Calculations on S_O-Nb_Hf in monoclinic hafnia [P21/c] (charge -1, spin 1, on the O site with 3 Hf at a mean 2.08 Å, about C1 symmetry, nucleus: O with 2 Hf at 2.02 to 2.05 Å and 1 Nb at 2.16 Å, 2.16 Å from the atom with the most spin) with DD-PBE0 on HSE06 geometries yield an isotropic ¹⁷O hyperfine coupling a of 1.86 MHz, an axial ¹⁷O hyperfine coupling b (A∥ = a + 2b) of -1.49 MHz and a net spin on the atom (in its Voronoi cell) of 0.059 electrons.

Calculations on Fe_Ti in rutile titania [P42/mnm] with r2SCAN with HSE06 band edges (remark: less sure for a partly filled d or f shell; a charge may not be stable; the host's gap is unsure; this method missed its lab check) yield a transition level above valence band (+1/0) of 0.94 eV, a transition level below conduction band (+1/0) of 2.43 eV, a transition level above valence band (0/-1) of 1.15 eV and a transition level below conduction band (0/-1) of 2.22 eV.